Simulation summary

crystal; space group; functional; result
CeGa; Cmcm; DFT-r2SCAN; bulk modulus 46 GPa
YAlSn; Cmcm; DFT-r2SCAN; mean interband ε2 from 800 to 2500 nm 29
MgRhZn4; F-43m; DFT-r2SCAN; "unscreened plasma energy of free electrons 4.97 eV; lowest plasmon 14.18 eV; sunlight absorbed by an opaque piece 45 %; daylight through a 10 nm film 19 %; mean interband ε2 from 800 to 2500 nm 24"
Sc5CCl8; C2/m; DFT-r2SCAN; "elastic constant (C11) 44.4 GPa; elastic constant (C12) 13.5 GPa; elastic constant (C13) 25.6 GPa; elastic constant (C22) 109 GPa; elastic constant (C23) 22.7 GPa; elastic constant (C33) 76.3 GPa"